- a-InGaZnO4 (cooling rate 270 K/ps), Zn atom (with a share of the trapped electrons; neighbours O at 1.98, 2.12 and 2.14 Å; nearest metal Zn at 2.57 Å; 1.67 Å from the defect) at an O vacancy (charge 0; the missing O was bonded to 1 In and 2 Zn; nearest metals Zn at 1.7 Å, Zn at 1.7 Å, In at 2.5 Å, Ga at 3.6 Å and Zn at 3.6 Å): r2SCAN meta-GGA (remark: such values missed their lab check; a learned potential made the glass) ⁶⁷Zn C_Q -22.1 MHz, electric field gradient asymmetry parameter 0.27
- amorphous Ga-Zn mixed oxide with a molar Ga-to-Zn ratio of 1:1, Zn atom (with a share of the trapped electrons; neighbours O at 1.92 and 1.93 Å; nearest metal Zn at 2.44 Å; 4.16 Å from the defect) at interstitial H (charge -1; as a hydroxyl; nearest metals Ga at 2.4 Å, Zn at 2.4 Å, Zn at 2.7 Å, Zn at 3.1 Å and Zn at 3.2 Å): LAK on r2SCAN geometries (remark: such values missed their lab check; a learned potential made the glass; metals trap two of the electrons, and in HSE06 such forms are almost never as stable as charge +1; includes a lasting rearrangement of the glass) ⁶⁷Zn C_Q 40.8 MHz, electric field gradient asymmetry parameter 0.10
- amorphous In-Zn mixed oxide with a molar In-to-Zn ratio of 1:5, Zn atom (bonded to 4 O; 3.19 Å from the defect) at an O vacancy (charge +2; the missing O was bonded to 4 Zn; nearest metals Zn at 2.0 Å, Zn at 2.4 Å, Zn at 2.4 Å, Zn at 2.5 Å and Zn at 3.2 Å): LAK on r2SCAN geometries (remark: such values missed their lab check; a learned potential made the glass; includes a lasting rearrangement of the glass) ⁶⁷Zn C_Q -15.7 MHz
- amorphous In-Zn oxide (In:Zn = 1:3), Zn atom (bonded to 4 O at 1.93 to 2.04 Å), defect-free, quenched sample 1: r2SCAN with semicore states (remark: such values missed their lab check; a learned potential made the glass) ⁶⁷Zn C_Q 23.7 MHz
- amorphous In-Zn mixed oxide with a molar In-to-Zn ratio of 1:2, Zn atom (bonded to 4 O; 3.51 Å from the defect) at an O vacancy holding two H (charge 0; as two H on metals; the missing O was bonded to 4 In; nearest metals In at 2.3 Å, In at 2.6 Å, In at 2.6 Å, In at 2.8 Å and Zn at 3.0 Å): r2SCAN meta-GGA (remark: such values missed their lab check; a learned potential made the glass) ⁶⁷Zn C_Q 32.3 MHz, electric field gradient asymmetry parameter 0.58
- amorphous InGaZnO_x (In/Ga/Zn molar ratio 1/3/2), Zn atom (bonded to 5 O; 2.85 Å from the defect) at interstitial H (charge -1; as H on metal; nearest metals Zn at 1.8 Å, In at 1.8 Å, Ga at 2.6 Å, Zn at 2.9 Å and Zn at 3.0 Å): HSE06 on r2SCAN geometries (remark: such values missed their lab check; a learned potential made the glass; usually not the lowest form at this charge) ⁶⁷Zn C_Q -21.0 MHz
- amorphous InGaZnO_x (In/Ga/Zn molar ratio 4/1/1), Zn atom (neighbours O at 1.96, 2.04 and 2.04 Å; H at 1.75 Å; nearest metal In at 3.01 Å; 1.75 Å from the defect) at an O vacancy holding two H (charge 0; as two H on metals; the missing O was bonded to 2 In, 1 Ga and 1 Zn; nearest metals Ga at 2.0 Å, In at 2.4 Å, Zn at 2.4 Å, In at 2.5 Å and In at 3.2 Å): LAK on r2SCAN geometries (remark: such values missed their lab check; a learned potential made the glass) ⁶⁷Zn C_Q -16.6 MHz, electric field gradient asymmetry parameter 0.70
- amorphous In-Zn mixed oxide with a molar In-to-Zn ratio of 5:1, Zn atom (bonded to 4 O; to 5 O without the defect; 2.49 Å from the defect) at an O vacancy holding one H (charge +1; as H on metal; the missing O was bonded to 3 In and 1 Zn; nearest metals In at 2.0 Å, Zn at 2.5 Å, In at 2.6 Å, In at 2.8 Å and In at 3.0 Å): HSE06 on r2SCAN geometries (remark: such values missed their lab check; a learned potential made the glass) ⁶⁷Zn C_Q 36.3 MHz
- amorphous InGaZnO_x (In/Ga/Zn molar ratio 1/1/4), Zn atom (bonded to 4 O; 2.76 Å from the defect) at interstitial H (charge -1; as a hydroxyl; nearest metals In at 2.5 Å, Zn at 2.7 Å, Zn at 2.7 Å, Zn at 2.7 Å and Zn at 2.7 Å): r2SCAN meta-GGA (remark: such values missed their lab check; a learned potential made the glass; metals trap two of the electrons, and in HSE06 such forms are almost never as stable as charge +1; includes a lasting rearrangement of the glass) ⁶⁷Zn C_Q 16.5 MHz, electric field gradient asymmetry parameter 0.12
- amorphous InGaZnO_x (In/Ga/Zn molar ratio 1/3/6), Zn atom (bonded to 4 O; 3.05 Å from the defect) at an O vacancy holding one H (charge -1; as H on metal; the missing O was bonded to 1 Ga and 3 Zn; nearest metals Ga at 1.7 Å, Zn at 2.0 Å, Zn at 2.7 Å, Zn at 3.1 Å and Zn at 3.2 Å): HSE06 on r2SCAN geometries (remark: such values missed their lab check; a learned potential made the glass; it may ionize in a larger cell; metals trap two of the electrons, and in HSE06 such forms are almost never as stable as charge +1) ⁶⁷Zn C_Q 25.0 MHz
- amorphous InGaZnO_x (In/Ga/Zn molar ratio 3/2/1), Zn atom (bonded to 4 O at 1.90 to 2.08 Å), pristine structure from quench run 1: HSE06 on r2SCAN geometries (remark: such values missed their lab check; a learned potential made the glass) ⁶⁷Zn C_Q 21.6 MHz
- amorphous In-Ga-Zn oxide (In:Ga:Zn = 5:1:6), Zn atom (bonded to 4 O; 2.53 Å from the defect) at interstitial H (charge -1; as a hydroxyl; nearest metals Zn at 2.4 Å, Zn at 2.5 Å, In at 2.7 Å, Zn at 2.9 Å and Zn at 3.3 Å): HSE06 on r2SCAN geometries (remark: such values missed their lab check; a learned potential made the glass; it may ionize in a larger cell; metals trap two of the electrons, and in HSE06 such forms are almost never as stable as charge +1) ⁶⁷Zn C_Q -22.5 MHz
- amorphous In-Zn mixed oxide with a molar In-to-Zn ratio of 1:1, Zn atom (bonded to 4 O at 1.92 to 2.04 Å), pristine structure from quench run 1: r2SCAN with semicore states (remark: such values missed their lab check; a learned potential made the glass) ⁶⁷Zn C_Q 18.7 MHz
- amorphous InGaZnO_x (In/Ga/Zn molar ratio 5/1/3), Zn atom (bonded to 4 O; to 5 O without the defect; 3.17 Å from the defect) at an O vacancy holding two H (charge 0; as two H on metals; the missing O was bonded to 3 In and 1 Zn; nearest metals In at 2.0 Å, In at 2.5 Å, Zn at 2.5 Å, In at 2.7 Å and In at 2.8 Å): LAK on r2SCAN geometries (remark: such values missed their lab check; a learned potential made the glass; includes a lasting rearrangement of the glass) ⁶⁷Zn C_Q 26.4 MHz
- amorphous InGaZnO_x (In/Ga/Zn molar ratio 1/1/2), Zn atom (bonded to 4 O; 1.97 Å from the defect) at an O vacancy (charge +2; the missing O was bonded to 2 In and 2 Zn; nearest metals Zn at 2.0 Å, In at 2.4 Å, In at 2.4 Å, Zn at 3.0 Å and Ga at 3.4 Å): HSE06 on r2SCAN geometries (remark: such values missed their lab check; a learned potential made the glass; includes a lasting rearrangement of the glass) ⁶⁷Zn C_Q 17.5 MHz
- amorphous InGaZnO_x (In/Ga/Zn molar ratio 2/2/1), Zn atom (bonded to 3 O; 2.95 Å from the defect) at interstitial H (charge -1; as a hydroxyl; nearest metals Ga at 2.4 Å, Zn at 2.4 Å, Ga at 2.6 Å, In at 2.8 Å and Zn at 2.9 Å): LAK on r2SCAN geometries (remark: such values missed their lab check; a learned potential made the glass; it may ionize in a larger cell; metals trap two of the electrons, and in HSE06 such forms are almost never as stable as charge +1) ⁶⁷Zn C_Q 47.9 MHz